Computed values

Within PBEsol, La2PtZnSi2 (space group P-6m2) is found to have an energy of formation of -0.89 eV/atom.